Within r2SCAN+rVV10, Al at the Mo position in 2H-moly disulfide (remark: this charge state isn't settled) is found to have a distance between Al and its nearest neighbor S in the 0 charge state of 2.39 Å and an off-centre displacement of the Al atom at charge 0 of 0.02 Å.
Within RPBE//rev-vdW-DF2, the reaction C6H6* → CHCHCHCHCHCH* on Al-terminated γ-TiAl(110) (remark: the reactant is unbound in this method, so this means little) is found to have an activation energy (Ea) relative to the adsorbed reactant state of 2.20 eV.
the product complex of the gas-phase protolysis IrCp(CO)2 + N2H4 → Ir(NH2NH)(CO)2 + CpH (total electron spin 0) was studied in r2SCAN-D4//ωB97X-D3(BJ) (remark: not checked against measurements), where its enthalpy change from the free reactants at 298 K equals 46.8 kJ/mol.
Within HSE06 on r2SCAN geometries, an O atom (bonded to 1 In and 2 Ga; 3.08 Å from the defect) at an O vacancy holding two H (charge 0; as two H on metals; the missing O was bonded to 1 In, 2 Ga and 1 Zn; nearest metals Zn at 1.9 Å, Ga at 2.0 Å, In at 2.2 Å, Ga at 3.0 Å and Ga at 3.2 Å) in amorphous phase of In-Ga-Zn-O with 1:2:1 cation stoichiometry (remark: such values missed their lab check; a learned potential made the glass; includes a lasting rearrangement of the glass) is found to have a ¹⁷O quadrupolar coupling constant C_Q of 6.05 MHz.
Within ωB97M-V//r2SCAN+rVV10, the reaction O-H* + Ru(chd)(CO)3 → O-Ru(CO)3(chd·H)* (Ru(chd)(CO)3 = tricarbonyl(1,3-cyclohexadiene)ruthenium) at a full inhibitor layer of bis(dimethylamino)dimethylsilane (bound by SiMe2(NMe2)2 + H* → SiC4H12N* + C2H7N; 2.1 per nm²), less one molecule per cell, on non-crystalline SiO2 with 4.1 surface OH groups per square nanometer (1.45 nm² periodic slab model) (remark: not checked against measurements; an unconfirmed saddle; one patch of a glass that a learned potential made; the reference layer relaxed to a lower form; the slab has a lower form) is found to have a ΔETS (vs. separated reactants) of 0.84 eV, a reaction barrier from the adsorbed state of 1.61 eV and a shift of the transition-state energy by the inhibitor, inhibited less uninhibited surface, each at its best site of 0.94 eV.
the reaction Al(CH3)3Cl* → Al(CH3)3* + Cl* on Al/Rh-terminated RhAl(110) was studied in r2SCAN+rVV10//rev-vdW-DF2 (remark: this method puts whole depositions too far uphill; a pose with a barely broken bond is lower), where its reaction energy for separately adsorbed reactants and products equals -0.49 eV.
Within RPBE//r2SCAN+rVV10, a full inhibitor layer of acetic acid (bound by AcOH → C2H3O2* + ½ H2) on bare Pt(111) surface (surface cell area 1.67 nm², 7.2 molecules nm⁻²) (remark: r2SCAN+rVV10 missed its lab check on layers' densities and losses) is found to have a reaction energy per molecule, averaged over the layer of 0.93 eV and a reaction energy for reinstating the most weakly bound molecule in the layer of 1.75 eV.
interstitial O at the coincidence interface of NiAl(110) with Si-terminated 3C-SiC(111) (one solute atom per 1.16 nm², matched at 10:14 surface cells, rotated by 10.9°, SiC strained by 1.4% and -0.6%) was studied in r²SCAN (remark: not checked against measurements; an idealized interface, with no sites tried inside the SiC; includes a transfer of charge that parted faces wouldn't have), where its free surface segregation energy, bulk NiAl interstitial site → SiC fracture surface (negative when surface-bound) equals -3.36 eV.
Ni-for-Ti substitution at the (011) twin interface in TiSi2 with the C54 structure (areal solute density 1/1.13 nm⁻², indices referred to a cell with a < b < c) was studied in r²SCAN (remark: not checked against measurements), where its Δ(2γ_int) per solute atom in the Rice-Wang model, solute at its most stable site on either fracture surface (negative = embrittling) equals -1.65 eV, its ΔW_sep per unit area with the solute on its preferred fracture surface, at the most stable site equals -0.23 J/m^2 and its FS segregation energy of the solute from a substitutional site in bulk TiSi2, minimum-energy site on either fracture surface (negative = bound) equals -1.75 eV.
Within rev-vdW-DF2, CF2C(O)CC(CF3)O adsorbed on Al-terminated theta-CuAl2(001) is found to have a shortest O–Al bond length between adsorbate and surface of 1.80 Å, a shortest C–Al bond length between adsorbate and surface of 2.00 Å, a longest O–C bond in the adsorbed species of 1.52 Å, a longest C-C bond length in the adsorbate of 1.52 Å and a longest C–F bond in the adsorbed species of 1.38 Å.
The reaction MoCl5 → MoCl4* + Cl* (dissociative adsorption) on bare m-HfO2(-111) (1.31 nm² simulation cell) was studied in rev-vdW-DF2//r2SCAN+rVV10 (remark: not checked against measurements), where its adsorption energy before reaction, E(adsorbed) − E(separated) equals -3.02 eV and its energy of the product relative to the separated reactants equals -3.16 eV.
Within harmonic transition-state theory on r2SCAN+rVV10//rev-vdW-DF2, the elementary step HCOOH* → COOH* + H* over Mo(110) in the presence of 1.7 adsorbed PhEt molecules per nm² (1.75 nm² cell, PhEt: ethylbenzene) (remark: the same calculation in rev-vdW-DF2 missed its lab check on clean surfaces' barriers; the barrier may be too high, as the path starts above the reactants' lowest state; the search may have missed a lower arrangement of the layer; any barrier to entering the layer is left out) is found to have a log10 of the reactive sticking coefficient at 300 °C, neglecting site blocking by the layer of 0.0.
Within ωB97M-V/C-PCM//B3LYP-D4 with no outer waters, [Hf(OH)2(H2O)6]²⁺ + C2H2O4 = [Hf(C2O4)(H2O)6]²⁺ + 2 H2O (aqueous) (ligand, in any protonation state: oxalate) (remark: not checked against measurements, and ωB97M-V/SMD's mean absolute error on binding constants is 8.1 log units) is found to have a log Keq at 25 °C of 7.4.
Within ωB97X-D3(BJ), gaseous Ge(SiH3)4⁺ (doublet, cation of: tetrakis(silyl)germane) is found to have a net Hirshfeld charge on the Ge atom of 0.12 e, a least positive Hirshfeld charge on one silyl ligand of 0.18 e, a most positive Hirshfeld charge on one silyl ligand of 0.26 e, a Hirshfeld atomic spin population of germanium of 0.40, a lowest Hirshfeld spin population on one silyl ligand of 0.03 and a highest Hirshfeld spin population on one silyl ligand of 0.26.
Within r2SCAN on r2SCAN+rVV10 geometries, a surface Ir atom (bonded to 9 Ir, and to N of the adsorbate; 1.0 Å below the adsorbate-free surface's top heavy atom) beside intact adsorbed NO on Ir(111) slab with a p(2×2) array of O adatoms in threefold fcc positions (¼ monolayer) (coverage 0.98 × 10¹⁴ cm⁻²) is found to have an Ir Bader charge (ground state) of 0.28 e and a QTAIM charge of Ir in the presence of the core hole, including the hole's charge of 0.09 e.
the reaction Al3Sc(s) + AlCl3(g) → ScCl3(s) + 4 Al(s) was studied in RPBE//rev-vdW-DF2 (remark: this method missed its lab check, putting depositions too far uphill), where its ΔE_rxn (electronic) equals -0.90 eV, its reaction free energy ΔG(T = 200 °C, pi = 1 bar for each gas) equals -0.07 eV, its reaction free energy ΔG(T = 300 °C, pi = 1 bar for each gas) equals 0.09 eV and its reaction free energy ΔG(T = 400 °C, pi = 1 bar for each gas) equals 0.24 eV.